Relaxed structures from a DFT study of Te on Mo's site in free-standing monolayer 2H-MoTe2

They can include metastable forms and reference structures, such as a clean host or a free molecule. Learned potentials proposed many of the starting structures, and made any amorphous part.

A slab (Mo35Te73, charge +2), relaxed in rev-vdW-DF2:
108
Lattice="21.2289 0 0 -10.6145 18.3848 0 0 0 20" pbc="T T F"
Te -0.101 2.392 8.083
Te -1.808 5.253 8.139
Te -6.969 14.192 8.139
Te 7.008 14.247 8.12
Te -8.593 17.101 8.084
Te 5.227 17.331 8.12
Te 3.544 2.046 8.178
Te 7.084 2.048 8.187
Te 14.135 2.043 8.186
Te 10.608 2.051 8.178
Te 17.675 2.058 8.204
Te 5.315 5.111 8.186
Te 8.846 5.107 8.178
Te 12.374 5.107 8.184
Te 15.903 5.122 8.189
Te 1.789 5.182 8.172
Te -3.551 8.205 8.176
Te 0.007 8.212 8.188
Te 3.548 8.189 8.175
Te 7.08 8.162 8.178
Te 10.611 8.163 8.184
Te 14.144 8.166 8.174
Te -5.284 11.208 8.177
Te -1.756 11.243 8.176
Te 1.772 11.244 8.176
Te 5.304 11.219 8.18
Te 8.838 11.22 8.186
Te 12.387 11.212 8.19
Te -3.498 14.285 8.189
Te 0.01 14.298 8.176
Te 3.528 14.294 8.199
Te 10.62 14.279 8.206
Te -5.232 17.342 8.172
Te -1.748 17.363 8.176
Te 1.753 17.369 8.18
Te 8.733 17.299 8.343
Mo 7.11 -0.001 9.998
Mo 10.611 0.012 9.997
Te 0.724 0.418 10.003
Mo 5.303 3.062 9.998
Mo 8.847 3.071 9.997
Mo 12.372 3.062 9.997
Mo 15.9 3.072 9.996
Mo 1.798 3.166 9.999
Mo -1.85 3.276 9.997
Mo 7.083 6.126 9.997
Mo 10.605 6.123 9.997
Mo 14.14 6.139 9.997
Mo -3.553 6.179 9.996
Mo -0.012 6.164 9.997
Mo 3.554 6.159 9.997
Mo -1.776 9.213 9.997
Mo 1.786 9.212 9.997
Mo 5.316 9.183 9.996
Mo 8.838 9.183 9.996
Mo 12.387 9.176 9.997
Mo 15.909 9.185 9.997
Mo -7.04 12.218 9.998
Mo -3.523 12.24 9.997
Mo 3.54 12.239 9.996
Mo 10.611 12.234 9.997
Mo 0.008 12.261 9.997
Mo 7.058 12.257 9.996
Mo -8.702 15.144 9.999
Mo 8.725 15.159 9.995
Mo -5.282 15.292 9.998
Mo -1.744 15.325 9.997
Mo 1.755 15.331 9.996
Mo 5.326 15.331 9.995
Mo -6.973 18.36 9.999
Mo 3.529 18.369 9.996
Mo 6.876 18.362 9.994
Te 8.738 17.303 11.639
Te 3.545 2.047 11.82
Te 7.085 2.048 11.809
Te 14.136 2.043 11.807
Te 10.609 2.051 11.816
Te 17.675 2.057 11.787
Te 5.316 5.112 11.808
Te 8.846 5.107 11.816
Te 12.375 5.107 11.809
Te 15.903 5.121 11.803
Te 1.789 5.184 11.824
Te -3.551 8.205 11.817
Te 0.007 8.213 11.806
Te 3.549 8.19 11.818
Te 7.08 8.162 11.815
Te 10.61 8.163 11.81
Te 14.144 8.166 11.82
Te -5.284 11.207 11.818
Te -1.755 11.243 11.817
Te 1.773 11.245 11.817
Te 5.304 11.219 11.812
Te 8.836 11.22 11.807
Te 12.387 11.211 11.805
Te -3.498 14.285 11.806
Te 0.01 14.298 11.818
Te 3.529 14.294 11.793
Te 10.618 14.279 11.788
Te -5.23 17.342 11.824
Te -1.747 17.363 11.819
Te 1.754 17.368 11.813
Te -0.101 2.396 11.916
Te -1.809 5.254 11.855
Te -6.968 14.191 11.857
Te 7.008 14.247 11.87
Te -8.589 17.099 11.917
Te 5.229 17.33 11.87

A slab (Mo35Te73), relaxed in rev-vdW-DF2:
108
Lattice="21.2289 0 0 -10.6145 18.3848 0 0 0 20" pbc="T T F"
Te -0.08 2.371 8.067
Te -8.601 17.131 8.069
Te 3.521 2.033 8.205
Te 7.076 2.042 8.192
Te 10.611 2.042 8.192
Te 14.139 2.038 8.193
Te 17.68 2.042 8.207
Te 5.307 5.107 8.191
Te 8.842 5.105 8.188
Te 12.375 5.106 8.188
Te 15.907 5.113 8.195
Te -1.805 5.226 8.166
Te 1.782 5.184 8.172
Te -3.55 8.2 8.178
Te 0 8.21 8.188
Te 3.541 8.19 8.184
Te 7.074 8.168 8.192
Te 10.61 8.164 8.188
Te 14.146 8.167 8.189
Te -5.288 11.21 8.178
Te -1.762 11.239 8.185
Te 1.767 11.243 8.184
Te 5.292 11.225 8.178
Te 8.834 11.226 8.193
Te 12.381 11.219 8.195
Te -6.992 14.208 8.167
Te -3.505 14.28 8.189
Te 0.006 14.294 8.184
Te 3.528 14.294 8.196
Te 7.036 14.258 8.17
Te 10.609 14.29 8.207
Te -5.235 17.336 8.172
Te 5.251 17.349 8.17
Te 8.771 17.321 8.242
Te -1.751 17.357 8.184
Te 1.752 17.355 8.178
Te 0.636 0.368 10
Mo 5.302 3.061 10
Mo 8.841 3.064 10
Mo 12.374 3.067 10
Mo 15.906 3.066 10
Mo -1.848 3.225 10
Mo 1.766 3.182 10
Mo 7.074 6.124 10
Mo 10.608 6.124 10
Mo 14.14 6.131 10
Mo -3.562 6.184 10
Mo -0.003 6.174 10
Mo 3.548 6.157 10
Mo -1.779 9.207 10
Mo 1.773 9.21 10
Mo 5.302 9.195 10
Mo 8.844 9.183 10
Mo 12.38 9.18 10
Mo 15.92 9.191 10
Mo -7.039 12.208 10
Mo -3.53 12.24 10
Mo 3.532 12.245 10
Mo 7.041 12.226 10
Mo 10.608 12.242 10
Mo 0.001 12.257 10
Mo -8.745 15.171 10
Mo -5.27 15.296 10
Mo -1.752 15.315 10
Mo 1.755 15.321 10
Mo 5.296 15.314 10
Mo 8.774 15.253 10
Mo -6.975 18.324 10
Mo -3.509 18.378 10
Mo 0 18.379 10
Mo 3.494 18.369 10
Mo 6.982 18.357 10
Te 3.52 2.033 11.794
Te 7.076 2.042 11.809
Te 10.611 2.042 11.809
Te 14.139 2.038 11.808
Te 17.68 2.042 11.793
Te 5.307 5.107 11.809
Te 8.842 5.105 11.812
Te 12.375 5.106 11.812
Te 15.907 5.113 11.806
Te -1.805 5.226 11.834
Te 1.782 5.184 11.827
Te -3.55 8.2 11.823
Te 0 8.21 11.812
Te 3.541 8.19 11.816
Te 7.074 8.168 11.809
Te 10.609 8.164 11.812
Te 14.146 8.167 11.812
Te -5.288 11.21 11.823
Te -1.762 11.239 11.816
Te 1.768 11.243 11.816
Te 5.292 11.225 11.822
Te 8.834 11.226 11.807
Te 12.381 11.219 11.805
Te -6.992 14.209 11.834
Te -3.505 14.28 11.812
Te 0.006 14.294 11.817
Te 3.528 14.294 11.804
Te 7.036 14.258 11.83
Te 10.609 14.29 11.793
Te -5.235 17.336 11.828
Te 5.251 17.349 11.83
Te 8.772 17.321 11.757
Te -1.751 17.357 11.816
Te 1.752 17.355 11.823
Te -0.08 2.37 11.933
Te -8.602 17.131 11.931
